First-principles data

| formula | system | method | remark | position of the -1/-2 charge transition level relative to the valence-band maximum of 4H-SiC [eV] | position of the -2/-3 charge transition level relative to the valence-band maximum of 4H-SiC [eV] |
|---|---|---|---|---|---|
| C vacancy with N in place of Si beside it near the interface of SiO2 on the polar faces of 4H-SiC | depth 3.8 Å in the 4H-SiC, SiO2 on Si-face (0001), interface 1 | HSE06 hybrid DFT | one site in one model; the defect moves or rebonds away from this site; includes a wider rearrangement of the stack; this method missed its lab check | 2.10 | 2.72 |